Task: estimate the PBEsol result for monoclinic La4B2N5 (#12).
Answer: formation energy -1.47 eV per atom

Task: estimate the r2SCAN result for monoclinic PdPtTe2S2 (#10).
Answer: formation energy -0.36 eV per atom

Q: What does r2SCAN give for tetragonal tungsten triselenide (WSe3) (#113)?
A: The formation energy is -0.08 eV per atom.

Q: What does RPBE give for rhombohedral ordered Hg0.8Zn0.2Se (#160) (remark: doubtful: it includes the strain energy of another functional's geometry)?
A: The formation energy is -0.11 eV per atom.

Task: estimate the rev-vdW-DF2 result for MoVSn2Se8 (Pm).
Answer: formation energy -0.44 eV per atom

Task: estimate the r2SCAN result for rhombohedral ordered Ga0.5Al0.5Sb (#160).
Answer: formation energy -0.25 eV per atom

When MgO (Fm-3m) is measured, the formation enthalpy is -601.6 kJ/mol.
Task: estimate the PBEsol result for h-magnesium oxide (#194) (starting from the P63/mmc structure).
Answer: formation energy -2.70 eV per atom

Q: What does PET-MAD-S 1.6+D3(BJ) (machine-learned potential) give for trigonal TiPbN2 (#156)?
A: The formation energy is -0.67 eV per atom.

Task: estimate the SCAN result for tetragonal SnTiSr2O6 (#123) (remark: doubtful: it includes the strain energy of another functional's geometry).
Answer: formation energy -3.01 eV per atom

Task: estimate the PET-OMat-S (machine-learned potential) result for trigonal TaSi3C2Ge2 (#156) (remark: doubtful: it includes the strain energy of another functional's geometry).
Answer: formation energy 0.19 eV per atom

Task: estimate the r2SCAN result for tetragonal RuNbPb2O6 (#123).
Answer: formation energy -1.75 eV per atom

Measurements on TaC (Fm-3m) find a formation enthalpy of -146.5 kJ/mol (298 K).
Task: estimate the PET-OMat-S (machine-learned potential) result for zincblende tantalum carbide.
Answer: formation energy -0.11 eV per atom

Task: estimate the MACE-MPA-0 (machine-learned potential) result for monoclinic NiMnFe2 (#10) (remark: not the ground state).
Answer: formation energy 0.05 eV per atom

Task: estimate the PET-OMAD-S (machine-learned potential) result for hexagonal SnAgY (#189).
Answer: formation energy -0.66 eV per atom

Q: What does PET-OMat-S (machine-learned potential) give for CdHg5Te6 (Pm)?
A: The formation energy is -0.21 eV per atom.

Q: What does LDA give for trigonal Al2GaB3Sb6 (#156)?
A: The formation energy is 0.29 eV per atom.

Q: What does PBEsol give for tetragonal Ge3SSe2 (#139)?
A: The formation energy is -0.24 eV per atom.

Q: What does rVV10 give for trigonal YGe2GaSe5 (#156)?
A: The formation energy is -0.71 eV per atom.

Q: What does rVV10 give for Sc2AlN3 (Immm) (remark: doubtful: it includes the strain energy of another functional's geometry)?
A: The formation energy is -1.68 eV per atom.

Task: estimate the PBEsol result for Hg2Be5S6Te (R3m).
Answer: formation energy -0.60 eV per atom

Experiment gives BaTiO3 (α) a formation enthalpy of -1651.8 kJ/mol (298 K).
Task: estimate the SCAN result for cubic barium titanate (#221).
Answer: formation energy -3.44 eV per atom

Q: What does PBE give for rhombohedral ZnZr2Ti (#166)?
A: The formation energy is -0.03 eV per atom.

Q: What does PBE give for hexagonal NiIrGe (#194)?
A: The formation energy is -0.07 eV per atom.

Q: What does PET-OMat-S (machine-learned potential) give for rhombohedral PtTe (#166)?
A: The formation energy is -0.36 eV per atom.